Computed values

crystal & system & theory & remark & Cl-Hf distance in the product between the atoms that were meant to bond [Å] \\
\hline
surface-fluorinated monoclinic HfO2(-111) (F coverage: 18.3 atoms/nm²) & ligand transfer F* + AlCl(CH3)2 → Cl* + AlF(CH3)2, which hands Cl to a top Hf atom (originally bonded to 5 F and 3 O; already with 1 Cl in place of as many F), 1.31 nm² cell & r2SCAN+rVV10 & the ligand ends on another atom; the starting surface has a lower form; the surface is metastable, as it has a lower form & 4.20 \\